First-principles data

## BaSr3Ca4Bi4S2 (Amm2)
HSE results
mean nearest-neighbour distance of Ba: 3.177 Å

## Ba2SrLaRuZnO8 (Amm2, #38)
HSE results
mean nearest-neighbour distance of Ba: 2.575 Å